r²SCAN run on LiFe3Pd4Al8 in R-3m, rhombohedral finished: net spin moment = 0.00 Bohr magnetons per atom